{"compound": "LaCrAs2", "space_group": "R-3m", "system": "(11-20) facet, 8.0 Å thick", "method": "GAM", "remark": "doubtful: it includes the strain energy of another functional's geometry", "surface energy per unit area [J m-2]": 0.68}
{"compound": "Sr2Pd3ZnGa4", "space_group": "P-4m2", "method": "HSE", "mean atomic volume [Å³ per atom]": 20.4}
{"compound": "ordered Hf0.5Ti1.5SiC3", "space_group": "P3m1", "system": "substitutional Ta on the Hf site (TaHf), 1 in every 4 substituted", "method": "AM05", "remark": "doubtful: the moment doesn't fit the electron count, so bands are partly filled on this k-mesh", "total magnetization of the cell [Bohr magnetons]": 0.513, "highest spin moment of any atom [Bohr magnetons]": 0.038}
{"compound": "Mg4SnSeS2Te2", "space_group": "Pm", "method": "HSE03", "calculated Eg [eV]": 0.95}
{"compound": "Zr6SiSb2", "space_group": "P-62m", "method": "GGA-PBEsol", "ΔHf [eV atom⁻¹]": -0.79}
{"compound": "Nb5Ru", "space_group": "Cmmm", "method": "GGA-PBEsol", "remark": "doubtful: two programs disagree under PBEsol", "589 nm refractive index": 2.948}
{"compound": "TiMn7In", "space_group": "Imm2", "method": "BEEF-vdW", "remark": "doubtful", "net magnetization [μB/atom]": 0.40}
{"compound": "B5N3P2", "space_group": "Imm2", "system": "neutral missing B atom (VB) (next to 3 N), 70 atoms per supercell", "method": "r²SCAN", "maximum displacement of a host atom from its unrelaxed position [Å]": 0.290}
{"compound": "Fe8Ir", "space_group": "I4/mmm", "system": "(110) facet, 12.1 Å thick", "method": "N12", "net magnetization [μB/atom]": 2.35}
{"compound": "Ge3Si2C", "space_group": "Cm", "method": "PET-OMAD-S (machine-learned potential)", "mean atomic volume [Å³ per atom]": 17.4}
{"compound": "La4Zr3ScBi2Sb2", "space_group": "C2", "method": "r²SCAN", "remark": "doubtful: the cell and its end members may not have kept one structure", "excess enthalpy over a mechanical mixture of I4mm La2Sc2BiSb and I4mm La2Zr2BiSb [meV atom⁻¹]": 16.26}
{"compound": "ordered Sc5Hf0.5Zr0.5Ag4", "space_group": "I4/mmm", "method": "PET-MAD-S 1.6 (machine-learned potential)", "polycrystalline shear modulus in the Voigt-Reuss-Hill approximation [GPa]": 35.93, "isotropic Young's modulus in the Voigt–Reuss–Hill (VRH) scheme [GPa]": 92.85, "maximum phonon frequency at Γ (simulation cell) [cm⁻¹]": 229.8, "excess enthalpy over a mechanical mixture of P4/mmm Sc5HfAg4 and P4/mmm Sc5ZrAg4 [meV atom⁻¹]": 0.062, "Poisson's ratio (Voigt–Reuss–Hill average)": 0.292, "polycrystalline longitudinal sound velocity [km s⁻¹]": 4.396}
{"compound": "Al2NP", "space_group": "Pmn21", "system": "neutral P-on-Al antisite defect (PAl) (4-fold site), 32 atoms per supercell", "method": "r²SCAN", "calculated maximum gap around the Fermi energy [eV]": 1.118, "calculated gap between the highest occupied and lowest unoccupied levels [eV]": 1.118}
{"compound": "ScWCr4", "space_group": "F-43m", "method": "MACE-MPA-0 (machine-learned potential)", "polycrystalline shear modulus in the Voigt-Reuss-Hill approximation [GPa]": 51.84, "isotropic Young's modulus in the Voigt–Reuss–Hill (VRH) scheme [GPa]": 140.8, "second-order elastic constant C11 [GPa]": 214.6, "second-order elastic constant C12 [GPa]": 139.7, "second-order elastic constant C44 [GPa]": 64.46, "Poisson's ratio (Voigt–Reuss–Hill average)": 0.357}
{"compound": "Zr3Ti3GeSi2", "space_group": "P-62m", "method": "r²SCAN", "density of electronic states g(E) within roughly 0.4 eV on either side of the Fermi level [states/eV per atom]": 0.654}
{"compound": "Cu3Au-type Ni3In", "method": "HSE", "net magnetization [μB/atom]": 0.36}
{"compound": "TaNb2C3", "space_group": "P4/nmm", "system": "(100) surface, 9.4 Å film", "method": "SG4", "density of electronic states g(E) within roughly 0.2 eV on either side of the Fermi level [states/eV per atom]": 0.351}
{"compound": "Nb4AgSnC2", "space_group": "P-6m2", "system": "neutral native Sn interstitial (Sn_{i}), 32 atoms per supercell", "method": "v2-sregTM", "density of electronic states g(E) within roughly 0.4 eV on either side of the Fermi level [states/eV per atom]": 0.462}
{"compound": "SrYPb6", "space_group": "Fm-3m", "method": "WC", "density of electronic states g(E) within roughly 0.4 eV on either side of the Fermi level [states/eV per atom]": 0.467}
{"compound": "CaMg2LaAg4", "space_group": "R-3m", "method": "vdW-DF2", "density of electronic states g(E) within roughly 0.4 eV on either side of the Fermi level [states/eV per atom]": 0.579}
{"compound": "Ca3Ag2Zn", "space_group": "Cmmm", "method": "GGA-PBEsol", "mean atomic volume [Å³ per atom]": 23.9}
{"compound": "Mg5Si3", "space_group": "I4/mcm", "system": "Pb substituting for Si (5-fold site), 4.17% Pb", "method": "GGA-PBEsol", "a-axis lattice constant [Å]": 6.776, "c [Å]": 13.51, "mean dopant–nearest-neighbour distance [Å]": 2.652, "volumetric strain based on volume per atom [%]": 1.089}
{"compound": "Nb4Mn5Al", "space_group": "P4/mmm", "system": "(110) facet, 4.3 Å thick", "method": "HSE", "calculated Eg [eV]": 0.00}
{"compound": "Ru6Pt", "space_group": "P-3m1", "method": "HSE", "ΔHf [eV atom⁻¹]": 0.01}